Computed values

1. O_i point defect near the interface of a-HfO$_2$ on a-InGa$_3$Zn$_2$O$_8$, 3.1 Å from interface 1 in a-HfO$_2$, coordinated by 1 Hf and 2 O in the +2 charge state and by 4 Hf in the -2 charge state: HSE06 hybrid DFT (remark: one site in one model; a metastable level; includes a wider rearrangement of the stack; the defect moves or rebonds away from this site; not converged with the cell's size; its depth differs with its charge; this method missed its lab check) vertical CTL (-1 → -2) referenced to the VBM of a-InGa$_3$Zn$_2$O$_8$ 3.51 eV, E$_{rel}$ (q: -1 → -2, after the vertical transition) 1.55 eV, vertical CTL (-2 → -1) referenced to the VBM of a-InGa$_3$Zn$_2$O$_8$ 0.66 eV, E$_{rel}$ (q: -2 → -1, after the vertical transition) 1.29 eV, 1D configuration coordinate offset ΔQ, charge states -1/-2 4.9 amu^½ Å
2. N_O defect near the interface between amorphous Al$_2$O$_3$ and the amorphous InGa$_3$Zn$_2$O$_8$ beneath it, 1.2 Å from interface 1 in a-Al$_2$O$_3$, coordinated by 2 Al and 1 Ga: HSE06 hybrid DFT (remark: one site in one model; this method missed its lab check; includes rebonding) vertical CTL (0 → -1) referenced to the VBM of a-InGa$_3$Zn$_2$O$_8$ 3.30 eV, E$_{rel}$ (q: 0 → -1, after the vertical transition) 1.31 eV, vertical CTL (-1 → 0) referenced to the VBM of a-InGa$_3$Zn$_2$O$_8$ 0.67 eV, E$_{rel}$ (q: -1 → 0, after the vertical transition) 1.33 eV, 1D configuration coordinate offset ΔQ, charge states 0/-1 5.2 amu^½ Å